Calculated properties

According to DFT (r2SCAN), MnAu3 in I4/mmm has a nearest-neighbour Au–Au distance of 2.86 Å and a Mn–Au nearest-neighbor distance of 2.86 Å.

At the DFT (r2SCAN) level, Pt7InGe2Bi2 in I4/mmm shows a real part of the dielectric function at 633 nm of -2.5 and an imaginary part of the relative permittivity at 633 nm of 24.

According to r2SCAN + SOC, Na3BaSr2Sb3 in Amm2 has a spin splitting of the valence band of 0.00 meV, a valence-band linear Rashba/Dresselhaus spin-splitting coefficient of 0.16 eV Å and a conduction-band spin splitting Δ_c of 0.00 meV.

At the r2SCAN+rVV10 level, NaAlGeSe3 in P21/m shows an effective mass of electrons of 0.35 mₑ.

According to DFT (r2SCAN), Sr2PdGa3Ge4 in P-4m2 has a R at λ = 450 nm of 50 %, a R at λ = 550 nm of 56 %, a R at λ = 633 nm of 57 % and a R at λ = 650 nm of 56 %.

At the DFT (r2SCAN) level, Ba2SrMg in P4/mmm shows a relative change in magnetic moment per unit volumetric strain, (dM/M)/(dV/V) of 2.01 and a bulk modulus under hydrostatic loading of 12.1 GPa.

According to DFT (r2SCAN), Ca3Rh2Ge2 in Pbcm has a density of states at the Fermi level of 0.35 per eV per atom.

According to r2SCAN+rVV10, Sr2Ca3As4 in P21/c has a band-gap shift per unit pressure of -30.5 meV/GPa, a computed band gap volume deformation potential of 1.47 eV, a computed direct-gap volume deformation potential a_V of 1.57 eV and a bulk modulus under hydrostatic loading of 48.2 GPa.

According to hybrid DFT (HSE06), ZrTi2NiPd3As4 in Pm has a computed energy gap of 0.00 eV.

At the r2SCAN+rVV10 level, NaBa2LaS4 in P2/m shows a hole effective mass along [101] of 1.1 mₑ, a hole mass along the b-axis of 1.3 mₑ and a hole effective mass along [10−1] of 5.7 mₑ.

At the r2SCAN+rVV10 level, Rb4BrClF2 in Imma shows an atomic volume of 28.7 Å³ per atom.

At the hybrid DFT (HSE06) level, AgV2(P2O7)2 in P-1 shows a computed energy gap of 1.58 eV.